We ran DFT (LDA) on In3GaO6 [R3] and found that its calculated lowest direct band-gap energy E_dir is 1.080 eV.

When BaAl2SnO6 [R3] is calculated with DFT (PBEsol), the electron effective mass m* is 0.30 m₀.

We ran PBE+D3(BJ) on WMoS2Te2 [P3m1] (-0.75% biaxial strain in the (0001) plane) and found that its cell parameter a is 3.295 angstrom, its unit cell dimension c is 12.99 angstrom, its mass density is 8.142 g/cm³, its average nearest-neighbor distance is 2.514 angstrom, its smallest first-neighbour distance of molybdenum is 2.414 angstrom and its distance from molybdenum to the furthest atom in its first coordination sphere is 2.704 angstrom.

We ran EAM (force field) on hcp Au [P63/mmc] (-1.6% biaxial strain in the (11-20) plane) and found that its lowest ω_opt(Γ) (< 0 if imaginary) is 45.67 cm^-1.